## YZnSn2 (P4/nmm)
DFT-r2SCAN results
electronic DOS in a window of about ±0.2 eV centered on the Fermi energy: 0.377 states/eV per atom

## ZrTe (P-6m2), -1.5% uniaxial strain along [11-20]
DFT-r2SCAN results
electronic DOS in a window of about ±0.2 eV centered on the Fermi energy: 0.140 states/eV per atom
strain energy: 1.675 meV per atom
σ (uniaxial, tension positive): -1.547 GPa

## ZnSe (Fm-3m)
WC results
electronic DOS in a window of about ±0.2 eV centered on the Fermi energy: 0.365 states/eV per atom
mean magnitude of the group velocity on the Fermi surface: 4.796 10⁵ m/s

## CdRh2Zn (Fm-3m)
DFT-HSE06 results
electronic DOS in a window of about ±0.2 eV centered on the Fermi energy: 0.459 states/eV per atom
polycrystalline shear modulus in the Voigt-Reuss-Hill approximation: 62.23 GPa
E_Hill: 165.7 GPa
elastic tensor component C11: 213.6 GPa
elastic tensor component C12: 138.8 GPa
elastic tensor component C44: 87.58 GPa

## ZrAuAl (P6_3/mmc), -3% uniaxial strain along [11-20]
DFT-HSE06 results
electronic DOS in a window of about ±0.2 eV centered on the Fermi energy: 0.317 states/eV per atom
strain energy: 11.26 meV per atom
σ (uniaxial, tension positive): -6.745 GPa

## ScZr3O (Pm-3m)
OFR2 results
electronic DOS in a window of about ±0.2 eV centered on the Fermi energy: 1.033 states/eV per atom

## LaCa4Mg (P4/mmm), on the lattice of SrCa4Mg
DFT (LDA) results
electronic DOS in a window of about ±0.2 eV centered on the Fermi energy: 1.786 states/eV per atom

## LaPdGe2Si (I4mm), -2% biaxial strain in the (100) plane
DFT-r2SCAN results
electronic DOS in a window of about ±0.2 eV centered on the Fermi energy: 0.261 states/eV per atom
average in-plane stress (σxx + σyy)/2 (tensile > 0): -3.221 GPa